Simulation summary

o-HfO2 (Pca2_1, no. 29), H_i-O_i pair, charge +1, at a 3-fold site of O, C1 symmetry, local vibrational mode: the highest of 4, mainly a stretch of O-H by r²SCAN (remark: the structure may be metastable in r2SCAN) -> ω_harm 3619 cm⁻¹, harmonic vibrational frequency of the deuterated defect (H → D) 2632 cm⁻¹, ω_harm (¹⁶O→¹⁸O, one O at 0.97 Å from defect H) 3608 cm⁻¹
In2O3 (bixbyite), (111) surface, no adsorbates, ligand transfer O* + BBr3 → O-BBr2* + Br*, which hands Br to a top In atom (originally bonded to 5 O), surface unit cell of 1.78 nm² by r²SCAN+rVV10 (remark: not checked against measurements) -> energy of adsorption before the reaction step (negative if bound) -2.90 eV
Si4O5N2 on (001) silicon, Si atom (bonded to 3 Si at 2.35 to 2.45 Å; 2.4 Å from the defect's centre; 3.3 Å into the Si from the interface) at a Si vacancy (charge -1; spin moment 1 μB; 1.8 Å into the Si from the interface) in a stack by PBEsol ΔSCF on HSE06 geometries (remark: atoms' shifts narrowly missed their lab check; one small model of the interface; the frozen core made Si's shifts 12% too large in test molecules) -> initial-state (IS) core-level shift ΔE_IS of Si 2p, with the mean binding energy inside the defect-free silicon taken as zero -0.40 eV, final-state relaxation part of the Si 2p chemical shift vs. the average line inside defect-free silicon -0.32 eV
anatase TiO2 (I4_1/amd, no. 141), Cu_Ti defect, charge -1, spin 1, about D2d symmetry, nucleus: O with 2 Ti at 1.90 to 1.91 Å and 1 Cu at 1.99 Å, 1.99 Å from the atom with the most spin, mean of 2 alike by HSE06 -> isotropic hyperfine interaction with the oxygen-17 nucleus -25.6 MHz, A_dip(¹⁷O) (A∥ = A_iso + 2A_dip) -14.8 MHz, ¹⁷O quadrupolar coupling constant C_Q 3.39 MHz, asymmetry parameter of the electric-field-gradient (EFG) tensor 0.86, site spin magnetisation (Voronoi-cell integration) 0.174 electrons, s-orbital spin population in the atom's PAW sphere 0.007 electrons
non-crystalline SiO2 of normal mass density from a bond-switching simulation, one CH4 molecule, saddle point at a single cell's diffusion bottleneck, in an Si10O10 ring, centered 2.54 Å from the closest atom of the guest-free glass, closest contact d(H–O) = 2.16 Å by r²SCAN+rVV10 (remark: the glass is a bond-switching model) -> 13th largest harmonic wavenumber of the guest species with the host immobilized 250 cm⁻¹, 14th largest harmonic wavenumber of the guest species with the host immobilized 190 cm⁻¹
4H-SiC (P6_3mc, no. 186), V_C-V_C pair, hk configuration on C sites, total magnetic moment 1 μ_B for q = +3 and 0 μ_B for q = +2 by HSE06 (remark: the pair isn't bound at some charges) -> (3+/2+) triple donor level above the valence band 0.45 eV, (3+/2+) triple donor level below the conduction band 2.69 eV
ZrNiBi (F-43m), r2SCAN structure by r²SCAN with spin–orbit coupling -> areal ballistic conductance for transport normal to the (001) plane 0.487 ×10¹⁵ S/m², areal ballistic conductance for transport normal to the (110) plane 0.540 ×10¹⁵ S/m², areal ballistic conductance for transport normal to the (111) plane 0.566 ×10¹⁵ S/m²
gas-phase reaction ZnMe(NEtMe) → ZnMe(NHMe) + C2H4 by transition-state theory on r²SCAN-D4//PBE0-D3(BJ) (remark: not checked against measurements) -> log10 k_uni (s⁻¹) in the high-pressure limit at 200 °C -14.9, log10 k_uni (s⁻¹) in the high-pressure limit at 300 °C -10.0, log10 k_uni (s⁻¹) in the high-pressure limit at 400 °C -6.5
beta-Si3N4, B_Si-V_N pair, net charge 0, on the nitrogen lattice site with 3 N–Si bonds of 1.73 Å by r²SCAN (remark: the vacancy's electrons may be shared out unevenly) -> N Bader charge (mean of 2 atoms, 3.7 Å from defect centre) -2.31 e, Bader charge on a single N atom at 3.8 Å from the defect centre -2.32 e, Bader charge on a single N atom at 3.9 Å from the defect centre -2.31 e
the reaction MoOCl4* → MoOCl3* + Cl* on Mo(110) precovered with 5.3 O per nm², 1.12 nm² cell by harmonic transition-state theory on rev-vdW-DF2 (remark: this method missed its lab check on clean surfaces' barriers; the layer rearranges into a higher form than its reference, and a lower one may exist; an adsorbed state may be short-lived; it may split as it lands) -> log10 of the rate constant of the forward reaction in s⁻¹ at 200 °C 12.2, log10 of the rate constant of the forward reaction in s⁻¹ at 300 °C 12.2, log10 of the rate constant of the forward reaction in s⁻¹ at 400 °C 12.2
reaction Mo((CH3)3CN)2(N(CH3)2)N* → Mo((CH3)3CN)2N* + N(CH3)2* on Mo/N-terminated β-Mo2N(001) by optB88-vdW//rev-vdW-DF2 (remark: the same calculation in rev-vdW-DF2 missed its lab check; the program warned about an electronic state) -> intrinsic activation energy of the surface step, from the adsorbed reactant 0.74 eV
oxygen interstitial in a TiN(001)/amorphous ZrO2/TiN(001) sandwich with 5.2 additional oxygen atoms per nm², at interface 2, 1.7 Å away from the last atomic plane of the electrode, 8.6×10¹³ cm⁻² by HSE06 (remark: one site in one model; includes a wider rearrangement of the stack; only its sign was checked against measurements) -> ΔΦ_B,n (> 0 when the effective work function increases) 0.17 eV
amorphous In-Zn-O with In:Zn = 1:1, O atom (bonded to 2 In and 2 Zn; 2.84 Å from the defect) at an O vacancy holding one H (charge +1; as H on metal; the missing O was bonded to 1 In and 3 Zn; nearest metals Zn at 1.9 Å, In at 1.9 Å, Zn at 2.1 Å, Zn at 2.6 Å and Zn at 3.3 Å) by r²SCAN (remark: such values missed their lab check; a learned potential made the glass) -> NQCC C_Q for ¹⁷O -2.81 MHz, EFG tensor asymmetry 0.35
lone tin adatom on suspended monolayer 1H-MoTe2 with one oxygen dopant replacing an Te atom of the upper face by rev-vdW-DF2 on r²SCAN+rVV10 geometries (remark: not checked against measurements; from below, a trap on the path costs more to leave; assumes that the spin changes freely) -> top-to-bottom penetration barrier (E_b) from the as-landed adsorbed state 2.32 eV, penetration barrier from below, relative to the landing site 1.94 eV
wurtzite GaN with Be on 18.8% of the cation sites and compensating vacancies on 6.25% of the N sites, stress-free, one quasi-random Ga39Be9N45 cell, uniform polarization reversal through the layered hexagonal structure by PBEsol (remark: the same calculation in r2SCAN+rVV10 missed its lab check; real films switch at far lower fields) -> intrinsic coercive field from the maximum slope of the switching path, forward 46.5 MV/cm, intrinsic coercive field from the maximum slope of the switching path, backward 42.2 MV/cm
missing Si atom near the interface of SiO2 on the polar faces of 4H-SiC, SiC side of interface 2 between C-face 4H-SiC(000-1) and SiO2, depth 3.8 Å, site with bonds to 4 C by r²SCAN (remark: one site in one model; the same calculation in HSE06 missed its lab check) -> (-1/-2) charge transition level above the VBM of 4H-SiC 2.05 eV, (-2/-3) charge transition level above the VBM of 4H-SiC 2.56 eV
gas-phase dissociative ionization e⁻ + MoCpMe → MoMe + Cp⁺ + 2 e⁻ by CCSD(T)//ωB97X-D3(BJ) (remark: not checked against measurements; a large triples correction) -> thermodynamic threshold energy at 0 K 11.87 eV
F-decorated Σ11 (113)[1-10] STGB of FCC Cu, dopant on Cu site, 1.18 dopant atoms/nm² by PBEsol + Landauer transport (remark: the same calculation in r2SCAN missed its lab check on pure metals' clean boundaries; may not be converged) -> change in specific resistance relative to the clean grain boundary 0.103 fΩ m², RA 0.168 fΩ m², average electron reflection coefficient 16.0 %, conductance per area from the Landauer formula 0.9543 ×10¹⁵ S/m²
Ga1 In1 O4 Zn1 (P2/m, no. 10), P_O defect, Cs-symmetry configuration with q = -1, row-wise Ga–Zn order by RPBE at r²SCAN's lattice (remark: the structure may be metastable in r2SCAN) -> bond length r(P–Zn) in the defect centre 2.156 Å
bare (100)-oriented silicon surface with asymmetric dimers in a primitive (2×2) pattern, C atom (bonded to 2 F, and to 2 Si of the surface) of intact adsorbed CF2, adsorbate coverage of 0.85 per nm² by r²SCAN+rVV10 -> internuclear distance of the carbon-fluorine bond 1.36 Å, smallest r(C–Si) to a substrate atom 1.95 Å, d_max(C–Si) to the surface 1.96 Å, height relative to the topmost heavy atom of the surface before adsorption 1.1 Å
Ni, N_i defect, lowest-energy structure on the migration pathway by PBEsol (remark: the same calculation in RPBE missed its lab check) -> elastic dipole P, with P_ij = P δ_ij (positive for expansion of the host) 10.8 eV
the gas-phase reaction Rh(C2H4)2(acac) → Rh(C2H4)2 + acac, acac: acetylacetonate by RPBE//PBE0-D3(BJ) (remark: not checked against measurements) -> ΔH_rxn at 298 K 291.2 kJ/mol
Cu2O(100) with a bridging OH density of 5.6 nm⁻², as a model of the native oxide on Cu, reaction RuCpEt(CO)2 → C9H9O2Ru* + H* (by C-H scission; RuCpEt(CO)2 = dicarbonyl(cyclopentadienyl)(ethyl)ruthenium), 1.43 nm² surface unit cell by r²SCAN+rVV10 -> H–O separation at the saddle point for the bond that forms 1.30 Å, C–Cu separation at the saddle point for the bond that forms 1.94 Å, d_TS(C–H) of the bond cleaved in the reaction 1.34 Å, lower bound on the imaginary frequency of the transition state 921 cm⁻¹
amorphous InGaZnO_x (In/Ga/Zn molar ratio 1/4/1), O atom (bonded to 3 Ga and 1 Zn; 2.79 Å from the defect) at an O vacancy (charge 0; the missing O was bonded to 1 In and 2 Ga; nearest metals In at 1.1 Å, Ga at 1.5 Å, Ga at 3.2 Å, Ga at 3.3 Å and Ga at 3.4 Å) by r²SCAN (remark: not checked against measurements; a learned potential made the glass; includes a lasting rearrangement of the glass; with the core hole its sign may differ) -> initial-state oxygen 1s core-electron binding energy minus its mean value in the film without defects 0.53 eV, ΔE_B(O 1s, initial state) with respect to the same site in the defect-free cell -0.05 eV